Calculations on a vacancy on the Ba sublattice in triclinic BaAl2P4O14 (P-1, triclinic) with r2SCAN with HSE06 band edges yield a number of unpaired spins in charge state 0 of 0.00, a number of unpaired spins in charge state -1 of 1 and a number of unpaired spins in charge state -2 of 0.00.

With r2SCAN, we obtain for the (10-10) surface plane of hexagonal AlFeLa3S7 (P63, hexagonal) (half a layer of Fe termination above S) a displacement of surface iron atoms away from the middle of the slab of -0.70 Å.

Calculations on a neutral vacancy on the Pd sublattice in D023 InPd3 (4d site (0, 0.5, 0.25), under Pd-rich conditions) with r2SCAN yield a defect formation energy (no ionic relaxation) of 1.22 eV and a change in total magnetization of 0.0 μB.

Calculations on the Nb-Hf pair (Nb_Zr–Hf_Zr) in baddeleyite (ZrO2) with r2SCAN yield a pairing energy for Hf_Zr⁰ + Nb_Zr⁺¹ → (Hf_Zr–Nb_Zr)⁺¹ (positive if bound) of 0.01 eV, a pairing energy for Hf_Zr⁰ + Nb_Zr⁰ → (Hf_Zr–Nb_Zr)⁰ (positive if bound) of 0.00 eV and a pairing energy for Hf_Zr⁰ + Nb_Zr⁻¹ → (Hf_Zr–Nb_Zr)⁻¹ (positive if bound) of 0.01 eV.

With r2SCAN with HSE06 band edges, we obtain for substitutional Mg on the Si site in zincblende SiC (growth conditions giving the lowest defect formation energy) (remark: further charges may be stable) a formation energy at the VBM for charge state -1 of 5.12 eV and a formation energy at the VBM for charge state -2 of 6.51 eV.

Calculations on the (100) surface plane of cubic PtCeBa2O6 (Fm-3m, cubic) (O termination above 2 Ba, from the bulk band edges) with HSE06 yield a conduction band minimum below the vacuum level of 0.92 eV.

With r2SCAN, we obtain for the (100) surface plane of monoclinic Cu2UO10P2 (C2/m, monoclinic) (half a layer of Cu termination above 2 O, from the bulk band edges) an ionization potential (IP) of 8.80 eV.

Calculations on the H-Ag pair (H_i–Ag_Zn) in ZnO with HSE06 yield a charge-state transition level (+1/0) referenced to the VBM of 0.59 eV and a charge-state transition level (+1/0) under the CBM of 1.94 eV.